{"formula": "AgTi4C3", "sg": "P63/mmc, #194", "case": "Au replacing Ag (Au_Ag), doped with 16.7% gold", "xc": "HSE06", "density of states within about 0.4 eV of the Fermi level [states/eV per atom]": 0.308}
{"formula": "D03 Fe3Ge", "case": "Ca replacing Fe (Ca_Fe) (next to 4 Fe and 4 Ge), sublattice concentration 1/24", "xc": "r²SCAN", "density of states within about 0.4 eV of the Fermi level [states/eV per atom]": 0.617, "spin polarisation near the Fermi level [%]": -50.29, "net spin moment of the cell [μB]": 56.73, "largest spin moment on one atom [μB]": 2.804}
{"formula": "Ga4Pt3RhCa2", "sg": "P-4m2, #115", "case": "neutral vacant Pt site (Va_Pt) (4-fold site), 30-atom simulation cell", "xc": "PBEsol", "density of states within about 0.4 eV of the Fermi level [states/eV per atom]": 0.431}
{"formula": "MoZrHfN3", "sg": "P63mc, #186", "xc": "vdW-DF", "density of states within about 0.4 eV of the Fermi level [states/eV per atom]": 0.476}
{"formula": "NiPd2CoFe2Mn2", "sg": "Fmmm, #69", "xc": "HSE06", "remark": "doubtful: the run may have ended in a false, metastable or unconverged electronic or spin state", "density of states within about 0.4 eV of the Fermi level [states/eV per atom]": 0.345, "spin polarisation near the Fermi level [%]": -42.61}
{"formula": "Mo5Ta2", "sg": "R-3m, #166", "xc": "r²SCAN+SOC", "density of states within about 0.4 eV of the Fermi level [states/eV per atom]": 0.459}
{"formula": "HfRhNi4", "sg": "F-43m", "case": "Ag substituting for Rh, 1 in 4", "xc": "r²SCAN", "density of states within about 0.4 eV of the Fermi level [states/eV per atom]": 1.069}
{"formula": "Magnéli phase Ti5O9", "case": "La replacing Ti (La_Ti) (site 6 of 6), sublattice concentration 1/10", "xc": "MGGAC", "density of states within about 0.4 eV of the Fermi level [states/eV per atom]": 0.385, "spin polarisation near the Fermi level [%]": 61.03, "net spin moment of the cell [μB]": 2.985, "largest spin moment on one atom [μB]": 0.528}
{"formula": "HfTe3", "sg": "P21/m", "case": "Sn substituting for Hf, 25% Sn", "xc": "HSE06", "density of states within about 0.4 eV of the Fermi level [states/eV per atom]": 0.367}
{"formula": "tantalum(IV) sulfide", "sg": "R-3m, #166", "case": "Br replacing S (Br_S) (site 2 of 2), sublattice concentration 1/16", "xc": "LDA", "density of states within about 0.4 eV of the Fermi level [states/eV per atom]": 0.460}
{"formula": "ordered Hf0.5Zr1.5C", "sg": "P-3m1, #164", "case": "P replacing C (P_C) (next to 6 Zr), sublattice concentration 1/12", "xc": "PBEsol", "remark": "doubtful: the average over energy may be far from the value at the Fermi level itself, and can even change the other way", "density of states within about 0.4 eV of the Fermi level [states/eV per atom]": 0.816}
{"formula": "Ga2Cu3Au6", "sg": "P-1, #2", "case": "neutral vacant Au site (Va_Au) (next to 6 Au, 4 Cu and 2 Ga), 33-atom simulation cell", "xc": "r²SCAN", "density of states within about 0.4 eV of the Fermi level [states/eV per atom]": 0.283}
{"formula": "γ-titanium aluminide", "sg": "P4/mmm, #123", "case": "La replacing Ti (La_Ti), sublattice concentration 1/16", "xc": "HSE06", "density of states within about 0.4 eV of the Fermi level [states/eV per atom]": 0.607}
{"formula": "AgTi2", "sg": "I4/mmm, #139", "xc": "vdW-DF3-opt2", "density of states within about 0.4 eV of the Fermi level [states/eV per atom]": 0.850}
{"formula": "AgMgCa4", "sg": "P4/mmm, #123", "xc": "HSE06", "density of states within about 0.4 eV of the Fermi level [states/eV per atom]": 0.726, "shear modulus (Hill average) [GPa]": 11.48, "Young's modulus (Hill average) [GPa]": 29.49, "elastic constant C11 [GPa]": 37.86, "elastic constant C12 [GPa]": 13.41, "elastic constant C13 [GPa]": 18.14}
{"formula": "Ir2Al8Ge", "sg": "C2/m", "case": "Sn substituting for Al (15-fold site), 12.5% Sn", "xc": "WC", "density of states within about 0.4 eV of the Fermi level [states/eV per atom]": 0.217}
{"formula": "VIn15", "sg": "C2", "case": "far pair", "xc": "N12", "density of states within about 0.4 eV of the Fermi level [states/eV per atom]": 0.587, "spin polarisation near the Fermi level [%]": 10.43, "net spin moment of the cell [μB]": 4.888, "largest spin moment on one atom [μB]": 2.157}
{"formula": "Mg3NbFe8", "sg": "Cm", "xc": "PBEsol", "density of states within about 0.4 eV of the Fermi level [states/eV per atom]": 0.920, "spin polarisation near the Fermi level [%]": -4.41, "largest spin moment on one atom [μB]": 1.765}
{"formula": "BaCuSn", "sg": "P63/mmc", "case": "Au substituting for Cu, 1 in 8", "xc": "r²SCAN", "density of states within about 0.4 eV of the Fermi level [states/eV per atom]": 0.676}
{"formula": "BiHf4AsP2", "sg": "P-6m2, #187", "xc": "rMS-RPBEl", "density of states within about 0.4 eV of the Fermi level [states/eV per atom]": 0.270}
{"formula": "FeCo2Si", "sg": "Fm-3m, #225", "case": "Al replacing Co (Al_Co), sublattice concentration 1/16", "xc": "OFR2", "density of states within about 0.4 eV of the Fermi level [states/eV per atom]": 0.831, "spin polarisation near the Fermi level [%]": -61.66, "net spin moment of the cell [μB]": 42.2, "largest spin moment on one atom [μB]": 2.860}
{"formula": "Pt2RhMg3", "sg": "P-3m1, #164", "xc": "HSE06", "density of states within about 0.4 eV of the Fermi level [states/eV per atom]": 0.176}
{"formula": "GaCo4Fe3", "sg": "P4/mmm, #123", "case": "neutral vacant Fe site (Va_Fe) (site 3 of 3), 32-atom simulation cell", "xc": "r²SCAN", "density of states within about 0.4 eV of the Fermi level [states/eV per atom]": 0.516, "spin polarisation near the Fermi level [%]": -38.08, "net spin moment of the cell [μB]": 54.71, "largest spin moment on one atom [μB]": 3.007}
{"formula": "GaZnIrFe2RuTi2", "sg": "I212121, #24", "xc": "PBEsol", "density of states within about 0.4 eV of the Fermi level [states/eV per atom]": 0.863, "spin polarisation near the Fermi level [%]": -52.67, "largest spin moment on one atom [μB]": 1.149, "energy of mixing from Ti2RuFe2IrGa2 and Ti2RuFe2IrZn2 in the P-4m2 structure [meV/atom]": 5.989}